Calculated properties

At the r2SCAN+rVV10 level, monoclinic BiS2 in P21/m shows a net magnetic moment of 0.00 μB per atom.